Calculated properties

amorphous InGaZnO4 with 6.9 OH per nm², band of the Ga-O stretch of OH bonded to Ga (one mode per cell) at the reacting site after the step O-Si(SiCl3)Cl2* + H2O → O-Si(SiCl3)Cl(OH)* + HCl (earlier: Si2Cl6 binds at O-H and loses Cl as HCl; SiCl3 = trichlorosilyl), 1.2 nm² cell by rev-vdW-DF2 (remark: one small patch, and a learned potential made the glass; the product may have lower forms) => bond length averaged over the stretching bonds 1.861 Å
amorphous SiO2 with 4.1 OH per nm², band of the C-C stretch of CH3 bonded to C (mixed with the N-C stretch of CH2 bonded to C and N; rock of CH3 bonded to C; the lower in wavenumber of 2 such; one mode per cell) at the reacting site before the step O-H* + O-Hf(NEtMe)3* → (O)2Hf(NEtMe)2* + HNEtMe (earlier: Hf(NEtMe)4 binds at O-H and loses NEtMe as HNEtMe), 1.5 nm² cell by PBEsol (remark: one small patch, and a learned potential made the glass) => bond length averaged over the stretching bonds 1.522 Å
a-Si3N4 surface (4.3 NH2 nm⁻², 4.3 NH nm⁻²), band of the antisymmetric N-H stretch of NH2 bonded to Si (the higher in wavenumber of 2 such; one mode per cell) at the reacting site before the step N-H* + HfCl4 → N-HfCl3* + HCl, simulation cell of 1.2 nm² by PBEsol (remark: one small patch, and a learned potential made the glass) => bond length averaged over the stretching bonds 1.022 Å
hydroxylated monoclinic HfO2(001), with 7.6 bridging OH per nm², band of the antisymmetric Hf-O stretch of O bonded to three Hf (mixed with the bend of OH bonded to three Hf; antisymmetric Hf-O stretch of OH bonded to two Hf; the 2nd highest in wavenumber of 3 such; one mode per cell) at the reacting site after the step O-H* + HfCl4 → O-HfCl3* + HCl, 1.1 nm² cell by rev-vdW-DF2 (remark: the product may have lower forms) => bond length averaged over the stretching bonds 2.048 Å
otherwise hydrogen-terminated Si(111) surface, band of the Si-H stretch of SiH bonded to three Si (2 modes per cell) at the reacting site after the step SiHCl3(g) → SiHCl2* + Cl* (at two neighbouring top atoms (bare Si and bare Si)), simulation cell of 1.2 nm² by rev-vdW-DF2 (remark: the product may have lower forms) => bond length averaged over the stretching bonds 1.502 Å
bare Mo(110), band of the symmetric Mo-B stretch of B bonded to four Mo (one mode per cell) at the reacting site after the step BH3 → BH2* + H*, 1.1 nm² cell by r2SCAN+rVV10 (remark: the product may have lower forms) => bond length averaged over the stretching bonds 2.349 Å, bond-parallel Cartesian force constant k_∥ between the two bonded atoms 5.5 eV/Å²
bare Ir(111), band of the symmetric C-H stretch of CH3 bonded to Ir (one mode per cell) at the reacting site after the step GaMe3 → GaMe2* + Me*, 1.0 nm² cell by rev-vdW-DF2 (remark: the product may have lower forms) => bond length averaged over the stretching bonds 1.102 Å
bare Ru(0001), band of the antisymmetric C-H stretch of CH3 bonded to N (2 modes per cell) at the reacting site after the step NMe2* → NMe* + CH3* (earlier: NMe2 is adsorbed alone), 1.0 nm² cell by rev-vdW-DF2 (remark: the product may have lower forms) => bond length averaged over the stretching bonds 1.104 Å
clean Rh(111), band of the Co-C stretch of C bonded to Co, O and three Rh (mixed with the symmetric Rh-C stretch of C bonded to Co, O and three Rh; the higher in wavenumber of 2 such; one mode per cell) at the reacting site after the step CoCp(CO)2 → Co(C5H5)(CO)* + CO*, simulation cell of 1.0 nm² by rev-vdW-DF2 (remark: the product may have lower forms) => bond length averaged over the stretching bonds 1.832 Å